Computed values

compound  space group  case  method  remark  result
hydroxylated m-HfO2(-111) with terminal and bridging OH coverages of 2.3 and 2.3 nm⁻²  -  Si atom (bonded to 3 Cl and Si) of intact adsorbed Si2Cl6, coverage 0.76 per nm²  r2SCAN ΔSCF on r2SCAN+rVV10 geometries  not checked against measurements; partly dissociated, with a bond stretched by over 18%; at best metastable, as a reacted form is lower  Si 2p3/2 binding energy minus that of Si bonded to 3 Cl and Si in gaseous Si2Cl6 -2.08 eV; initial-state contribution to the Si 2p3/2 core-level shift relative to Si bonded to 3 Cl and Si in gas-phase Si2Cl6 -1.10 eV; core-hole screening contribution to the Si 2p3/2 binding energy shift with respect to Si bound to 3 Cl and another Si in gaseous Si2Cl6 -0.98 eV
pristine anatase TiO2(101)  -  ordered monolayer of the amine C18H39N (R-NH2 → RNH2*, R = octadecyl), 2.58 molecules per nm², 1 per cell  optB88-vdW on rev-vdW-DF2 geometries  this kind of calculation missed its lab check; such changes were mostly too negative  coating-induced work function change Δφ from the vacuum level shift under flat-band conditions -1.81 eV
gas-phase reaction InH3(NCMe) → InH3 + MeCN  -  NCMe: acetonitrile  a collision-limit estimate on ωB97M-V//PBE0-D3(BJ)  not checked against measurements  upper limit of log10 k∞ (k∞ in s⁻¹) at 200 °C 10.2; upper limit of log10 k∞ (k∞ in s⁻¹) at 300 °C 11.2; upper limit of log10 k∞ (k∞ in s⁻¹) at 400 °C 11.9
HCl on Si-terminated TiSi(210) (b < c < a setting)  -  -  rev-vdW-DF2  this method missed its lab check  adsorption energy E_ads (negative = bound) -0.47 eV
HCHO adsorbed on Ni/Si-terminated NiSi(111)  -  -  optB88-vdW//rev-vdW-DF2  the same calculation in rev-vdW-DF2 missed its lab check  adsorption energy E_ads (negative = bound) -2.26 eV; ΔE_f (vs. CH4(g), H2O(g), H2(g)) 0.01 eV
BH3(ads) on Rh(211)  -  -  optB88-vdW//rev-vdW-DF2  the same calculation in rev-vdW-DF2 missed its lab check on binding energies  Gibbs adsorption energy within the harmonic approximation at 200 °C and 10 Pa -1.36 eV; Gibbs adsorption energy within the harmonic approximation at 300 °C and 10 Pa -1.11 eV; Gibbs adsorption energy within the harmonic approximation at 400 °C and 10 Pa -0.87 eV
CaSi (amorphous)  -  melt-quenched  r2SCAN on PBEsol geometries  a learned potential made the glass  approx. PDOS_Ca(E_F)/ΣPDOS(E_F) 45 %; approx. PDOS_Si(E_F)/ΣPDOS(E_F) 55 %
otherwise H-saturated Si(110)  -  reaction SiH4(g) → SiH3* + H* (dissociative adsorption) at two bonded surface atoms (bare Si and bare Si), 1.25 nm² cell  r2SCAN+rVV10  not checked against measurements  adsorption energy of the reactant before it reacts (negative values mean binding) -0.36 eV; reaction energy ΔE, separated reactants → product -2.36 eV
W(110) bearing 0.9 terrace I per nm²  -  etch step *WI2 + *I → WI3(g) (the W is an adatom, and takes I from the terrace), 1.13 nm² cell  rev-vdW-DF2//r2SCAN+rVV10  not checked against measurements; other bonds change too; the open-shell product is less sure  effective barrier including desorption, defined as the largest rise from any state to a later state 7.55 eV
thermal ABC-type ALD of TaSi2 (A = TaF5, B = SiH4, C = H2) on Si-terminated TaSi2(10-12)  -  doses: 10 Pa for 2 s then 100 Pa for 10 s then 100 Pa for 10 s, with 5 s purges  a mean-field microkinetic model on optB88-vdW//rev-vdW-DF2 (worse than guessing on published processes)  this model missed its lab check; some by-products' volatility is assumed; saturation is unsure, as dense layers rebuild the surface; self-limited growth; the amount may depend on the film's assumed reach  net Si gain per ALD cycle at a substrate temperature of 300 °C 23 atoms/nm²; net Ta gain per ALD cycle at a substrate temperature of 300 °C 12 atoms/nm²; net Si gain per ALD cycle at a substrate temperature of 400 °C 20 atoms/nm²; net Ta gain per ALD cycle at a substrate temperature of 400 °C 10 atoms/nm²
methylated a-SiO2 slab modeling SiOCH, bearing 2.8 Si-CH3 groups and 1.4 OH groups per nm²  -  reaction OH* + benzotriazole → C6H4N3* + H2O, 1.45 nm² cell, gas at 10 Pa  transition-state theory on ωB97M-V//r2SCAN+rVV10  r2SCAN+rVV10 missed its lab check on sticking probabilities; one patch of a glass that a learned potential made; the slab may have a lower form  E_a(from adsorbed state, 250 °C) in the Arrhenius rate law 1.45 eV; log10 of the forward rate constant from the adsorbed state (s⁻¹) at 250 °C -2.3; log10 of the back-reaction rate constant in s⁻¹ at 250 °C 5.9; log10 of the reaction probability per impingement at T = 250 °C -11.9
perovskite SrTiO3 with 1 Y substituting for Ti and 1 H interstitial per 8 formula units  -  lowest arrangement found, stress-free, space group P1, pseudocubic axes a ≤ b ≤ c  PBEsol  not checked against measurements  unit cell parameter a 3.890 Å; lattice constant b 3.927 Å; lattice parameter c 4.048 Å; cell volume divided by the number of formula units 61.84 Å³; average cation–anion–cation bond angle between linked octahedra 163.5 deg; greatest deviation of any interaxial angle from 90° 0.2 deg
bare Mo(110) surface  -  reaction Mo(CO)6 → Mo(CO)5* + CO* at a full inhibitor layer of butanethiol (bound by BuSH → C4H9S* + ½ H2; 5.9 per nm²), less one molecule per cell,, 1.54 nm² cell, gas at 10 Pa  transition-state theory on rev-vdW-DF2//r2SCAN+rVV10  not checked against measurements; a higher saddle may lie on the way; from a constrained structure, not a true saddle; the inhibitors move aside, over an unknown barrier; the product can fall back, so it assumes a further step that takes 1 s; with estimated vibrations  base-10 logarithm of the per-site net rate in s⁻¹ at 150 °C, assuming no competing reactions -0.7; base-10 logarithm of the per-site net rate in s⁻¹ at 250 °C, assuming no competing reactions -3.5; base-10 logarithm of the per-site net rate in s⁻¹ at 350 °C, assuming no competing reactions -5.4
decomposition of adsorbed Ir(C2H5)(CO)3 to adsorbed Ir(CO)3 and adsorbed C2H5 on Al/Ir-terminated IrAl(110)  -  -  optB88-vdW//rev-vdW-DF2  this method puts whole depositions too far uphill  reaction energy relative to isolated adsorbed species, without coadsorbate interactions -0.11 eV
Si2N2O  Cmc21  N on O's site next to N on O's site, charge 0  r2SCAN  such values missed their lab check  mean initial-state N 1s binding energy shift of 2 atoms at 4.0 Å from the defect centre, relative to the pristine crystal 0.28 eV; mean initial-state O 1s binding energy shift of 2 atoms at 5.0 Å from the defect centre, relative to the pristine crystal -0.38 eV
NiSi2(111) slab with one Br atom substituted at the Ni site 3.8 Å below its Si-terminated surface  -  Br relaxes off the site  r2SCAN+rVV10 on rescaled rev-vdW-DF2 geometries  the same calculation in rev-vdW-DF2 missed its lab check on pure metals  energy to replace nickel with bromine, using ferromagnetic solid nickel and gas-phase HBr minus ½ H2 as reservoirs 7.07 eV
lanthanum disilicide  I41/amd  interstitial Si  RPBE  not checked against measurements  E_f,eff (300 °C, stoichiometric composition) 2.28 eV
F on O's site in amorphous In-Ga-Zn oxide (In:Ga:Zn = 1:1:4)  -  at an O site originally bonded to Ga at 1.86 Å, Zn at 2.06 Å, In at 2.09 Å  HSE06  a learned potential made the glass; not checked against measurements; one site in one model; may include the glass's own relaxation; includes a lasting rearrangement of the glass  transition level ε(-1/+1) measured down from the CBM -1.02 eV
HF attack on SiH(NH2)2–NHSiH3 (molecular model of hydrogen-rich SiN_x or polysilazane) in water with cleavage of the Si–N bond  -  3 further explicit waters, etchant at 1 mol/L, associative path  r2SCAN-D4/SMD//B3LYP-D4  this method missed its lab check; probably overstates the barrier, as another protonated group would leave first; ωB97M-V's Si-N barriers are far below those from measured etch rates  largest free energy barrier at 25 °C measured from the reactants or any preceding minimum 57.7 kJ/mol; per-bond log10 TST rate (rate in s⁻¹) for 1 M etchant at T = 25 °C 2.7
TiBr4* + AlH3* -> AlH3Br* + TiBr3* on γ-TiAl(110) with Al termination  -  -  optB88-vdW//rev-vdW-DF2  this method puts whole depositions too far uphill; a bond is so stretched that an adsorbate may be little more than its pieces  reaction energy relative to isolated adsorbed species, without coadsorbate interactions -0.29 eV
rutile TiO2 with 2 Al for Ti and 1 O vacancy in 8 formula units  -  lowest arrangement found, (001) film at 0% biaxial strain, space group Cm, the ideal rutile cell's axes a ≤ b  r2SCAN+rVV10  not checked against measurements  unit cell parameter a 4.534 Å; lattice constant b 4.534 Å; lattice parameter c 2.954 Å; cell volume divided by the number of formula units 30.35 Å³; greatest deviation of any interaxial angle from 90° 1.7 deg
O vacancy near the interface of amorphous Al2O3 on the (001) surface of bixbyite In2O3  -  4.7 Å into the bixbyite In2O3 from interface 1, total charge 0, reaction: the O vacancy + H2 → 2 H on its cations  HISS  one path at one site in one model; an end point may not be fully relaxed; not checked against measurements  reverse activation energy 1.63 eV
reaction Ru(acac)3(g) + 9/2 N2H4(g) → Ru(s) + 9 HCN(g) + 6 CO(g) + 15 H2(g)  -  acac: acetylacetonate  RPBE//rev-vdW-DF2  this method missed its lab check, putting depositions too far uphill  reaction energy from total electronic energies 16.09 eV; ΔG at 200 °C with each gas at 1 bar -4.74 eV; ΔG at 300 °C with each gas at 1 bar -8.19 eV; ΔG at 400 °C with each gas at 1 bar -11.67 eV
amorphous InGaZnO4 of low density (5.24 g/cm³)  -  Zn atom (bonded to 4 O at 1.86 to 2.17 Å), defect-free, quenched sample 2  r2SCAN with semicore states  such values missed their lab check; a learned potential made the glass  ⁶⁷Zn quadrupolar coupling constant C_Q -39.3 MHz